Calculated properties

We ran r²SCAN on the (110) surface of PtAg3 [Pm-3m] (ending in half a plane of PtAg over 2 Ag) and found that its isotropic part of the surface stress tensor (positive for tension) is 1.5 N/m.